When the cobalt aluminum silicide Co2AlSi2 (P-3m1) is calculated with PBEsol, the N(E) within ~0.2 eV of E_F is 0.293 states/eV per atom.
We ran HSE12 on CuTiGe (I4/mmm) and found that its N(E) within ~0.2 eV of E_F is 0.222 states/eV per atom.
When Pb substituting for Al (PbAl) (site 2 of 4) in Al4GaBP6 (P1) (1 of 8 replaced) is calculated with MACE-MPA-0 (machine-learned potential), the energy of substitution is 2.04 eV.
We ran PBEsol on the chromium iron gallium nitride Cr2FeGaN (P4/mmm) and found that its N(E) within ~0.4 eV of E_F is 0.930 states/eV per atom, its spin polarisation of the electronic states near the Fermi level is -8.78 % and its largest single-site spin moment (m_max) is 1.202 μB.
We ran vdW-DF3-opt2 on the CuTiGeSi(100) surface (P4/nmm) (9.0 Å thin film) and found that its N(E) within ~0.2 eV of E_F is 0.688 states/eV per atom.
We ran HSE06 on ZrTa2Ru4Ga (C2/m) (remark: doubtful: it includes the strain energy of another functional's geometry) and found that its energy of mixing ΔE_mix (reference states: Zr3Ru4Ga and Ta3Ru4Ga, both in space group R-3m) is -22.64 meV/atom.
When MoZrSe3Te (P3m1) is calculated with LAK, the N(E) within ~0.4 eV of E_F is 0.350 states/eV per atom.
When the (100) surface of RhPd3 intermetallic (I4/mmm) (3.9 Å thin film) is calculated with LDA (remark: doubtful: the average over energy may be far from the value at the Fermi level itself, and can even change the other way), the N(E) within ~0.2 eV of E_F is 2.217 states/eV per atom.
When Re substituting for Mo in Ti2MoPd (P4/mmm) (1 in 8) is calculated with r2SCAN, the N(E) within ~0.4 eV of E_F is 0.678 states/eV per atom.
We ran SOGGA on Co5Al6 intermetallic (C2/m) and found that its N(E) within ~0.4 eV of E_F is 0.464 states/eV per atom.
We ran BEEF-vdW on the (10-10) surface of LaAu2ZnGa2 intermetallic (P-3m1) (11.4 Å thin film) and found that its vacuum work function is 4.53 eV.
We ran PBEsol on BaSrPdAg intermetallic (C2) and found that its N(E) within ~0.4 eV of E_F is 0.518 states/eV per atom, its G_Hill is 15.98 GPa, its VRH-averaged elastic modulus E is 41.35 GPa, its ν_H is 0.293, its longitudinal wave speed c_L in a polycrystal is 2.986 km s⁻¹ and its S-wave velocity of the polycrystalline material is 1.615 km s⁻¹.
We ran r²SCAN+D3(BJ) on the tantalum niobium sulfide Ta3NbS8 (Imm2) and found that its formation energy from the elements is -1.27 eV atom⁻¹.
When Al substituting for Si (AlSi) (site 7 of 8) in ruthenium cobalt nickel silicide RuCoNi6Si8 (Pm) (1 of 16 replaced) is calculated with r²SCAN+rVV10, the N(E) within ~0.4 eV of E_F is 0.260 states/eV per atom.
When a neutral Sc vacancy (VSc) (3-fold site) in scandium carbide Sc3C (R-3m) (36-atom simulation cell, Sc-rich chemical potentials) is calculated with vdW-DF2 (remark: doubtful: it includes the strain energy of another functional's geometry), the defect formation energy is 3.17 eV.
When Zr2HfSe3S3 (Cm) is calculated with r²SCAN+D3(BJ), the theoretical density is 5.321 g/cc, the mean nearest-neighbour distance is 2.583 Å, the unit-cell edge length a is 13.65 Å, the unit cell dimension b is 3.714 Å, the cell parameter along the c axis is 8.863 Å and the β angle of the conventional unit cell is 105.5 °.